{"compound": "ThPdSn", "space_group": "F-43m", "system": "(110) surface, 14.2 Å film", "method": "PET-OMat-S (machine-learned potential)", "surface energy [J/m^2]": 1.21}
{"compound": "(100) rutile germanium dioxide surface", "system": "6.6 Å thick", "method": "PBE+D3(BJ)", "surface energy [J/m^2]": 1.16}
{"compound": "β-Ge3N4", "space_group": "P63/m", "system": "(0001) surface, 6.2 Å film", "method": "PBE", "remark": "doubtful: it includes the strain energy of another functional's geometry", "surface energy [J/m^2]": 1.86}
{"compound": "(10-10) 2H-gallium arsenide surface", "system": "13.7 Å thick", "method": "PET-OMAD-S+D3(BJ) (machine-learned potential)", "surface energy [J/m^2]": 0.86, "measured": "GaAs (F-43m): surface energy 0.87 J/m² ((110) face, fracture energy, fracture experiments)"}
{"compound": "(010) cesium triiodide surface", "space_group": "No. 62", "system": "6.8 Å thick", "method": "PET-OMAD-S (machine-learned potential)", "surface energy [J/m^2]": 0.05}
{"compound": "(010) SnPb₂Hg surface", "space_group": "No. 8", "system": "6.8 Å thick", "method": "r2SCAN", "remark": "doubtful: it includes the strain energy of another functional's geometry", "surface energy [J/m^2]": 0.23}
{"compound": "(110) PtNa₂H₆ surface", "space_group": "No. 225", "system": "10.2 Å thick", "method": "LDA", "remark": "doubtful: it includes the strain energy of another functional's geometry", "surface energy [J/m^2]": 0.34}
{"compound": "V4GaS8", "space_group": "F-43m", "system": "(001) surface, 9.7 Å film", "method": "PBE", "surface energy [J/m^2]": 0.27}
{"compound": "(010) tantalum pentoxide surface", "space_group": "No. 59", "system": "19.5 Å thick", "method": "PBE", "surface energy [J/m^2]": 0.68}
{"compound": "(11-20) AlZnScO₄ surface", "space_group": "No. 160", "system": "6.4 Å thick", "method": "PBEsol", "surface energy [J/m^2]": 1.20}
{"compound": "(110) gallium antimonide-I surface", "system": "13.0 Å thick", "method": "PET-OMat-S+D3(BJ) (machine-learned potential)", "surface energy [J/m^2]": 0.67}
{"compound": "moganite (silica)", "system": "(001) surface, 13.7 Å thick", "method": "PBEsol", "surface energy [J/m^2]": 2.20, "measured": "SiO2 (amorphous): mean surface energy 0.259 J/m² (296 K, heat of solution)"}
{"compound": "(11-20) CuAl surface", "space_group": "No. 166", "system": "9.6 Å thick", "method": "r2SCAN", "remark": "doubtful: it includes the strain energy of another functional's geometry", "surface energy [J/m^2]": 1.25}
{"compound": "CoPd", "space_group": "C2/m", "system": "(100) surface, 13.1 Å film", "method": "MEAM (force field)", "surface energy [J/m^2]": 1.83}
{"compound": "(11-20) ordered In₀.₂₅Ga₀.₇₅Sb surface", "space_group": "No. 160", "system": "6.7 Å thick", "method": "LDA", "remark": "doubtful: it includes the strain energy of another functional's geometry", "surface energy [J/m^2]": 0.61}
{"compound": "chalcopyrite CdSiAs2", "space_group": "I-42d", "system": "(110) surface, 4.2 Å film", "method": "PBEsol", "remark": "doubtful: it includes the strain energy of another functional's geometry", "surface energy [J/m^2]": 0.55}